Simulation summary

Formula & Symmetry & Method & Result \\
\hline
CoIr2Zn & P-6m2 & PBEsol & net spin moment 0.64 Bohr magnetons per atom \\
BaBe2P2 & P-3m1 & PBE & formation energy -0.61 eV per atom \\